First-principles data

an unsupported 8-cation-layer (011) slab cleaved from ferroelectric o-ZrO₂ (Pca21) (polar axis c, with 1 × (Cl⁻ added on the positive face and H⁺ added on the negative face) per 38 Å² cell) was studied in HSE06 on r2SCAN+rVV10 geometries (remark: not checked against measurements; sensitive to the arrangement of H; the k-mesh can miss a band edge), where its electron affinity (from the bulk band edge, polarization's positive face) equals 4.05 eV and its electron affinity (from the bulk band edge, polarization's negative face) equals 1.26 eV.

an antipolar Pbca HfO₂ (100) slab in vacuum (6 cation layers) (indexed on a 10.0 × 5.2 × 5.0 Å cell, with 2 × (O replaced by NH) on each face per 26 Å² cell) was studied in one-shot HSE06 on r2SCAN+rVV10 orbitals and geometries (remark: not checked against measurements; sensitive to the arrangement of H; the k-mesh can miss a band edge), where its electron affinity (from the bulk band edge, mean of both faces) equals 0.92 eV.

a free-standing (111) film of 4 cation layers cut from monoclinic (P21/c) Hf0.5Zr0.5O2 (Hf and Zr in alternate planes, bare) was studied in r2SCAN+rVV10 (remark: not checked against measurements; the k-mesh can miss a band edge), where its electron affinity (from the bulk band edge, mean of both faces) equals 3.03 eV.